First-principles data

## Fe2Pd3Ni3 (space group Pmmm)
DFT (LDA) results
incompressibility: 231 GPa

## PbCd2HgSe4 (space group Aem2)
PET-OMat-S (machine-learned potential) results
incompressibility: 39 GPa

## Mn2AlGa (space group P4/mmm)
DFT-PBEsol results
incompressibility: 149 GPa

## tetragonal RhIn2 (space group I4/mcm, no. 140)
DFT-PBEsol results
incompressibility: 96 GPa

## tetragonal CaPt2AlSi (space group P4/nmm, no. 129)
DFT (r2SCAN) results
incompressibility: 127 GPa

## trigonal RhPt4Ag3 (space group P3m1, no. 156)
MACE-MPA-0 (machine-learned potential) results
incompressibility: 154 GPa

## orthorhombic Na3NpO4 (space group Fmmm, no. 69)
DFT-PBEsol results
incompressibility: 70 GPa

## Ba2WAlO6 (space group Fm-3m)
DFT (r2SCAN) results
incompressibility: 183 GPa